{"formula": "2×1-reconstructed Si(100) with both atoms of each dimer terminated by one H apiece", "case": "reaction butanal → C4H8O(H)* (in which the surface's Si-H bond parts, with what it took from the surface in brackets), supercell area of 1.18 nm²", "xc": "HSE06-D3(BJ)//r2SCAN+rVV10", "remark": "r2SCAN+rVV10 missed its lab check on barriers", "surface reaction barrier starting from the adsorbed state [eV]": 1.23, "energy of the transition state with respect to the separated reactants [eV]": 0.83}